Calculated properties

| Crystal | Symmetry | System | Theory | Remark | Result |
|---|---|---|---|---|---|
| tetragonal (P42/nmc) Hf0.5Zr0.5O2 with La on 12.5% of the cation sites and F on 6.25% of the anion sites | - | stress-free, one quasi-random Hf14Zr14La4O60F4 cell | HSE06 on r2SCAN+rVV10 geometries | not checked against measurements; the tetragonal cell is distorted, and is tetragonal only on average | calculated energy gap (counting any defect levels) 5.69 eV |
| Sr and Zr co-doped wurtzite AlN (12.5% and 12.5% of cation sites, respectively) | - | relaxed lattice parameters and positions (zero stress), one Al36Sr6Zr6N48 SQS, no configurational averaging | r2SCAN+rVV10 | this method missed its lab check | ε_∞,⊥ 5.06; ε_∞ parallel to c 5.21 |
| a-SiO2 (4.1 OH/nm²) | - | reaction O-H* + HfCl4 → O-HfCl3* + HCl at a full inhibitor layer of 2,2,6,6-tetramethyl-3,5-heptanedione (enol) (bound by Hthd + OH* → C11H19O2* + H2O; 1.4 per nm²), lateral cell area: 1.45 nm² | rev-vdW-DF2//r2SCAN+rVV10 | not checked against measurements; one patch of a glass that a learned potential made; the reference layer relaxed to a lower form; the slab has a lower form | reaction energy with the products still adsorbed, referenced to the separated reactants -0.37 eV; energy of the separated products relative to the separated reactants -0.55 eV |
| AlH(CH3)2 adsorbed on NiAl(110) exposing both Al and Ni atoms | - | - | detailed balance with unit sticking on optB88-vdW//rev-vdW-DF2 | the same calculation in rev-vdW-DF2 missed its lab check on binding energies | common logarithm of the desorption rate coefficient k_des in s⁻¹ at 200 °C -0.7; common logarithm of the desorption rate coefficient k_des in s⁻¹ at 300 °C 2.3; common logarithm of the desorption rate coefficient k_des in s⁻¹ at 400 °C 4.5 |
| Mg and Hf co-doped wurtzite GaN (4.17% and 4.17% of cation sites, respectively) | - | relaxed lattice parameters and positions (zero stress), one Ga44Mg2Hf2N48 SQS, no configurational averaging | DFT-HSE06 | not checked against measurements | k_t^2 2.4 % |
| fourth transition state in the aqueous cleavage of the Si-N bond of Si(NH2)2(OH)-NHSiH3 (a cluster model of silicon nitride) by H2SO4 | - | 3 further explicit waters, etchant at 1 mol/L, its parts already together, associative path; at this point: H transfer | ωB97M-V/SMD//B3LYP-D4 | - | Si-N Wiberg bond order (bond to the leaving group) 0.62; IAO atomic charge at the Si centre 1.80 e; charge of the departing N atom in the intrinsic atomic orbital basis -1.09 e |
| oxygen atom at a regular site near the amorphous Al2O3/amorphous InGaZnO4 interface | - | 2.5 Å into the amorphous InGaZnO4 from interface 2, total charge +1, reaction: O-H → H on another O, sought towards the channel's middle | DFT-HSE06 | one path at one site in one model; not checked against measurements | forward barrier height 0.13 eV; E_a,rev 0.59 eV; energy change of the reaction (products minus reactants) -0.46 eV |
| K3Au5In | Imma | r2SCAN structure, axes a < c < b | r2SCAN + Boltzmann transport with a constant relaxation time | this method missed its lab check on Hall coefficients for a constant mean free path | initial slope dρ_H/dB of the ordinary Hall resistivity for B ∥ a at 295 K (negative if electron-like) -17.6 ×10⁻¹⁰ m³/C; weak-field ordinary Hall coefficient at 295 K with the magnetic field along the b axis -8.25 ×10⁻¹⁰ m³/C; ordinary Hall resistivity per unit field ρ_H/B at 295 K for weak B along c (negative for electron-like conduction) -0.319 ×10⁻¹⁰ m³/C; direction-averaged initial slope dρ_H/dB of the ordinary Hall resistivity at 295 K (negative if electron-like) -8.72 ×10⁻¹⁰ m³/C |
| amorphous In-Ga oxide (In:Ga = 1:5) | - | In atom (bonded to 4 O; to 5 O without the defect; 3.18 Å from the defect) at an O vacancy holding two H (charge +2; as one H on metal and a hydroxyl; the missing O was bonded to 1 In and 3 Ga; nearest metals Ga at 1.9 Å, Ga at 2.2 Å, Ga at 2.3 Å, In at 2.5 Å and Ga at 3.6 Å) | HSE06 on r2SCAN geometries | such values missed their lab check, which had only other elements; a learned potential made the glass | QCC C_Q for In-115 165 MHz |
| Ti3SiC2 (titanium silicon carbide) | P6_3/mmc | copper substitutional on titanium, energetically preferred site among the inequivalent ones | RPBE on r2SCAN geometries | not checked against measurements | heat of solution of copper (references: bulk Cu and bulk Ti) 3.59 eV |
| amorphous Si3N4 with 4.3 NH2 and 4.3 NH per nm² | - | bis(ethylbenzene)molybdenum adsorbed on a full inhibitor layer of acetic acid (bound by AcOH + NH2* → C2H3O2* + NH3; 4.3 per nm²), less one molecule per cell,, 1.16 nm² cell, gas at 10 Pa | transition-state theory on rev-vdW-DF2//r2SCAN+rVV10 | not checked against measurements; one patch of a glass that a learned potential made; the slab has a lower form; with estimated vibrations | common logarithm of the fraction of sites occupied by the intact molecule at equilibrium at 250 °C, disregarding reactions -6.8 |
| splitting of the Si–O linkage of SiF3-OSi(NH2)3 (a molecular model of silicon oxynitride) by HF acting with the H3O⁺ cation in aqueous media | - | 3 additional explicit water molecules, 1 M preassociated etchant, associative pathway | B3LYP-D4/C-PCM | this method missed its lab check | rise in G at 25 °C evaluated between the same two points as the ωB97M-V barrier 42.8 kJ/mol |
| amorphous In-Ga-Zn-O (In:Ga:Zn = 5:1:6) | - | In atom (with a share of the trapped electrons; neighbours O at 2.10, 2.10 and 2.13 Å; nearest metal Ga at 2.59 Å; 1.78 Å from the defect) at an O vacancy (charge 0; the missing O was bonded to 2 In and 1 Ga; nearest metals Ga at 1.5 Å, In at 1.8 Å, Zn at 3.2 Å, In at 3.3 Å and Zn at 3.4 Å) | LAK on r2SCAN geometries | such values missed their lab check, which had only other elements; a learned potential made the glass; includes a lasting rearrangement of the glass | QCC C_Q for In-115 -260 MHz; asymmetry parameter η of the electric field gradient tensor 0.76 |
| gas-phase dissociation GeH3(OSiMe3)⁻ → GeH3⁻ + OSiMe3 | - | - | ωB97M-V//ωB97X-D3(BJ) | not checked against measurements; the ion is at best metastable | reaction energy for dissociation at 0 K 2.26 eV |
| glassy In2O3 | - | O atom (bonded to 4 In; 3.36 Å from the defect) at an O vacancy (charge +2; the missing O was bonded to 3 In; nearest metals In at 2.5 Å, In at 2.9 Å, In at 3.2 Å, In at 3.6 Å and In at 3.8 Å) | DFT-r2SCAN | not checked against measurements; a learned potential made the glass; includes a lasting rearrangement of the glass; without the cell's charged background, about 0.2 eV higher per unit of positive charge; with the core hole its sign may differ | ΔE_B(O 1s, initial state) with respect to the pristine-film O average 0.67 eV; initial-state O 1s core-level shift (CLS) from the same atom's binding energy in the pristine structure -0.04 eV |
| diamond cubic silicon | Fd-3m | niobium in an interstitial position, charge 0, spin 1/2, about C3v symmetry, nucleus: Si with 4 Si at 2.36 Å, 5.93 Å from the atom with the most spin, mean of 3 alike | r2SCAN on HSE06 geometries | sensitive to the k-mesh; the isotropic part lacks core polarization | ²⁹Si isotropic hyperfine coupling constant -11.6 MHz; ²⁹Si dipolar hyperfine coupling T (A∥ = a_iso + 2T) -0.90 MHz |